With SevenNet-l3i5 (machine-learned potential), we obtain for a neutral vacant Rb site (VRb) in Au2K3RbSb2 (space group Pm) (pure-element reservoirs, 32-atom supercell) a formation enthalpy of 0.73 eV.

With rev-vdW-DF2, we obtain for a neutral Ir vacancy (site 2 of 3) in Sr2Ir4ZnSn3 (space group P-4m2) (30-atom cell) a near-Fermi-level density of states (DOS, window half-width ≈ 0.4 eV) of 0.477 states/eV per atom.

Calculations on Ni2Fe2Co2Pd (space group Pm) with EAM (force field) yield a mean atomic volume of 11.8 Å³/atom.

Calculations on neutral P on the As site (PAs) in Au2Sr2PAs (space group P-6m2) (calculated in a cell of 24 atoms) with r²SCAN yield a mean outward NN displacement Δr around the defect of -0.098 Å and a maximum atomic displacement in the host lattice of 0.098 Å.

Calculations on Ag3Ga2AlSe6 (space group I-4) with PBEsol yield a calculated band gap of 0.50 eV.

Calculations on the (001) facet of titanium diselenide (TiSe2) (space group Fd-3m) (12.6 Å thin film) with r2SCAN+SOC (remark: doubtful: it includes the strain energy of another functional's geometry) yield a surface energy γ of 0.39 J m⁻².

Calculations on a neutral vacant Sc site (VSc) (8-fold site) in ZnPt2IrSc4 (space group R-3m) (calculated in a cell of 32 atoms) with r²SCAN yield a near-Fermi-level density of states (DOS, window half-width ≈ 0.4 eV) of 0.454 states/eV per atom.

With PBEsol, we obtain for MoNa2Cl6 (space group P-31m) a mean atomic volume of 23.9 Å³/atom.

With BEEF-vdW, we obtain for TaZr2Si2 (space group P4/mbm) (remark: doubtful: the average over energy may be far from the value at the Fermi level itself, and can even change the other way) a near-Fermi-level density of states (DOS, window half-width ≈ 0.4 eV) of 0.484 states/eV per atom.

Calculations on Sn2Zn2Ag3CuS8 (space group P1) with r2SCAN-L (remark: doubtful: it includes the strain energy of another functional's geometry) yield an excess enthalpy over a mechanical mixture of Pmc21 Cu2ZnSnS4 and Pmc21 Ag2ZnSnS4 of 6.287 meV atom⁻¹.

Calculations on the (110) surface of HfZr3Pd2 (space group P4mm) (7.0 Å film) with PET-MAD-S 1.6 (machine-learned potential) yield a surface energy γ of 1.90 J m⁻².

Calculations on AuCa2O2Br (space group R-3m) with PBEsol yield an arithmetic mean of the Voigt and Reuss shear moduli of 22.86 GPa, a VRH Young's modulus of 61.13 GPa, a c11 of 99.13 GPa, a c12 of 50.74 GPa and a c13 of 37.33 GPa.